Simulation summary

With RPBE on PBEsol geometries, we obtain for chlorine interstitial at an ⟨a⟩ edge dislocation with (0001) glide plane in hexagonal Ru (P6_3/mmc) (1/3⟨11-20⟩(0001) slip system, line direction ξ = ⟨1-100⟩, 1 defect per 9.3 Å of line length) (remark: the same calculation in r2SCAN missed its lab check in other metals) a binding energy to the dislocation (positive = attractive) of 5.10 eV.
Calculations on Si on Rh's site at the 1/2⟨110⟩ 60° dislocation in Rh (Fm-3m) (Burgers vector 1/2⟨110⟩, line along ⟨110⟩, glide plane (111), one defect per 8.0 Å of line) with GGA-PBEsol (remark: the same calculation in r2SCAN missed its lab check in other metals) yield a binding energy to the dislocation (positive = attractive) of 0.60 eV.
Calculations on As substituting for Si at the 30° Shockley partial in cubic Si (Fd-3m) (Burgers vector 1/6⟨112⟩, line along ⟨110⟩, glide plane (111), core structure: glide set, with its core atoms paired along the line, one defect per 15.4 Å of line) with HSE06 on r²SCAN geometries (remark: the same calculation in r2SCAN missed its lab check) yield a defect–dislocation binding energy for q = +1, positive for attraction of 0.12 eV.
With dielectric-dependent r²SCAN hybrid on r²SCAN geometries, we obtain for C on As's site at the As core of the perfect 60° dislocation in GaAs (F-43m) (Burgers vector 1/2⟨110⟩, line along ⟨110⟩, glide plane (111), core structure: glide set, with a 5/7 ring and a single period, one defect per 16.0 Å of line) (remark: the same calculation in r2SCAN missed its lab check in Si; includes the potential of a charged line, which depends on the cell) a defect–dislocation binding energy for q = -1, positive for attraction of 0.62 eV.
Calculations on O substituting for C at the 30° C-core basal Shockley partial in hexagonal SiC (P6_3mc) (4H polytype, Burgers vector 1/3⟨1-100⟩, line along ⟨11-20⟩, glide plane (0001), core structure: glide set, with its core atoms paired along the line, one defect per 12.3 Å of line) with r²SCAN (remark: this method missed its lab check in Si) yield a dislocation binding energy for a Fermi level 0.44 eV above the valence band maximum, positive if attractive of 2.61 eV and a dislocation binding energy for a Fermi level 1.85 eV above the valence band maximum, positive if attractive of 4.74 eV.
Calculations on Si substituting for Ga at an a-type threading edge dislocation (TED) in hexagonal GaN (P6_3mc) (Burgers vector 1/3⟨11-20⟩, line along [0001], glide plane (1-100), core structure: 8 ring, one defect per 10.4 Å of line) with HSE06 on r²SCAN geometries (remark: the same calculation in r2SCAN missed its lab check in Si; the clean core has a lower form, which was corrected for) yield a defect–dislocation binding energy for q = +1, positive for attraction of 1.08 eV.
With r²SCAN on PBEsol geometries, we obtain for Mo_Ir at the 60° 1/2⟨110⟩ dislocation in cubic Ir (Fm-3m) (1/2⟨110⟩(111) slip system, dislocation line along ⟨110⟩, one defect every 8.1 Å along the dislocation) (remark: this method missed its lab check in other metals) a binding energy to the dislocation (positive = attractive) of 0.29 eV.
With r²SCAN on PBEsol geometries, we obtain for substitutional Ge on the Cu site at the 1/2⟨110⟩ edge dislocation in cubic Cu (Fm-3m) (1/2⟨110⟩(111) slip system, dislocation line along ⟨112⟩, one defect every 8.7 Å along the dislocation) (remark: this method missed its lab check) a binding energy to the dislocation (positive = attractive) of 0.16 eV.
With r²SCAN on PBEsol geometries, we obtain for interstitial B at the 1/2⟨111⟩ edge dislocation in W (Im-3m) (Burgers vector 1/2⟨111⟩, line along ⟨112⟩, glide plane (110), one defect per 7.7 Å of line) (remark: this method missed its lab check) a binding energy to the dislocation (positive = attractive) of 2.97 eV.
With GGA-PBEsol, we obtain for interstitial C at the 1/2⟨111⟩ edge dislocation in Mo (Im-3m) (Burgers vector 1/2⟨111⟩, line along ⟨112⟩, glide plane (110), one defect per 7.7 Å of line) (remark: the same calculation in r2SCAN missed its lab check in other metals) a binding energy to the dislocation (positive = attractive) of 1.64 eV.